First-principles data

- diamond cubic Si, pair made of a substitutional indium impurity and oxygen at an interstitial site, spin magnetic moments of 0 and 1 μB in charge states +1 and 0, respectively: DD-r²SCAN (remark: such values missed their lab check) PL band width W(0 K) for electron capture by the +1 state 0.15 eV
- 4H-SiC, pair made of silicon on the carbon site and oxygen at an interstitial site, at a hexagonal (h) C lattice site, total spin moment 1 μB in the -1 charge state and 0 μB in the -2 charge state: r²SCAN (remark: one charge is never the lowest (negative U); such values missed their lab check) emission bandwidth at 0 K for hole capture by a center of charge -2 0.39 eV
- C in #227, substitutional platinum impurity, net spin moment: 0 μB for charge 0, 1 μB for charge -1, metastable defect configuration for charge -1: HSE (remark: the spin is unsure; such values missed their lab check) PL band width W(0 K) for electron capture by the 0 state 0.17 eV, emission bandwidth at 0 K for hole capture by a center of charge -1 0.19 eV
- monoclinic HfO₂ in #14, pair made of hafnium-site yttrium and hydrogen at an interstitial site, net spin moment: 1 μB for charge -1, 0 μB for charge -2, metastable defect configuration for charge -1: HISS (remark: one charge is never the lowest (negative U); the pair isn't bound at some charges; the host also self-traps holes; such values missed their lab check) emission bandwidth at 0 K for hole capture by a center of charge -2 0.57 eV
- alpha-Al2O3 in R-3c, interstitial Al, net spin 1 μB at charge 0 and 0 μB at charge -1, in a metastable form at charge 0: HSE (remark: such values missed their lab check) emission bandwidth at 0 K for hole capture by a center of charge -1 0.65 eV
- monoclinic ZrO2 in P21/c, Pb on Zr's site, net spin 1 μB at charge -1 and 0 μB at charge -2: DD-r²SCAN (remark: one charge is never the lowest (negative U); the host also self-traps holes; such values missed their lab check) emission bandwidth at 0 K for hole capture by a center of charge -2 0.55 eV
- β-Ga₂O₃, pair made of gallium-site titanium and a vacant oxygen site, mean bond lengths 2.00 Å to the 6 O neighbours of the Ga site and 1.87 Å to the 3 Ga neighbours of the O site, net magnetization 1 μB at charge +2 and 0 μB at charge +1, metastable configuration of charge +2: DD-r²SCAN (remark: one charge is never the lowest (negative U); the pair isn't bound at some charges; the host also self-traps holes; such values missed their lab check) emission bandwidth at 0 K for hole capture by a center of charge +1 0.53 eV
- ordered Hf₀.₅Zr₀.₅O₂ in #7, pair made of hafnium-site scandium and a vacant oxygen site, at an O site coordinated by 2 Hf and 2 Zr (mean distance 2.19 Å), magnetic moment 1 μB in charge state -2 and 0 μB in charge state -3, metastable configuration in charge state -3: HSE (remark: the pair isn't bound at some charges; the host also self-traps holes; such values missed their lab check) emission bandwidth at 0 K for hole capture by a center of charge -3 0.47 eV